DFT results

a 5-atom Re cluster on Ta(110), unreacted with the surface
functional: RPBE
remark: the same calculation in r2SCAN+rVV10 missed its lab check
total energy difference, heaped or upright configuration minus flat-lying configuration: 1.92 eV